DFT results

r²SCAN predicts that GaAl5Sb6 (Pmm2) has a median optical transition energy of 3.853 eV.
r²SCAN predicts that a neutral Pd vacancy in FeCo2PdNi4 (P-4m2) (32-atom cell) has a density of electronic states g(E) within roughly 0.4 eV on either side of the Fermi level of 0.834 states/eV per atom, a spin polarisation near the Fermi level of -66.81 %, a net spin magnetic moment per cell of 39.57 μ_B and a highest spin magnetic moment among all atomic sites of 3.086 μ_B.
GGA-PBEsol predicts that Sr2AcYO4I2 (Amm2) has an elastic-constant Debye temperature T_D of 186.1 K.
r²SCAN predicts that a La4Ag3Cu(110) slab (P4/mmm) (7.8 Å thick film) has a density of electronic states g(E) within roughly 0.2 eV on either side of the Fermi level of 1.043 states/eV per atom.
BEEF-vdW gives a Ti6RhNi5(100) slab (C2/m) (6.4 Å thick film) a vacuum work function of 4.11 eV.
rVV10 gives Mg2VI6 (C2/m) a magnetic moment per atom of 0.33 μ_B/atom.
HSE predicts that PdNiSb4 (P21/c) has a calculated bandgap of 0.00 eV.
optB88-vdW gives Sb13PSe14Te7 (R3) a calculated widest band gap in the vicinity of the Fermi level of 0.326 eV and a calculated E_LUMO − E_HOMO of 0.326 eV.